Calculated properties

r²SCAN run on 4H-CSi (No. 186), Be on the Si site paired with Mg on the Si site (Be_Si–Mg_Si), hh configuration (hexagonal Si site + hexagonal Si site), total magnetic moment 2 μB for q = 0 and 1 μB for q = -1, metastable configuration for q = -1 (remark: the spin is unsure; such energies were too low in their lab check) finished: vertical emission energy for radiative capture of an electron by the defect in charge state 0 = 1.97 eV, optical ionization energy (vertical) for electron detrapping from charge -1 = 2.38 eV, classical (Franck-Condon) emission energy for radiative hole capture at charge -1 = 0.23 eV, E_abs for hole photoemission to the valence band from q = 0 (vertical) = 0.64 eV
DD-r2SCAN run on monoclinic HfO2 (P21/c), C on O's site next to La on Hf's site, on the O site with 3 Hf neighbours at a mean 2.08 Å, net spin 1 μB at charge +2 and 2 μB at charge +1, in a metastable form at charge +1 (remark: it has rearranged away from the named sites; one charge is never the lowest (negative U); such values missed their lab check) finished: vertical emission energy for radiative capture of an electron by the defect in charge state +2 = 1.06 eV, optical ionization energy (vertical) for electron detrapping from charge +1 = 3.24 eV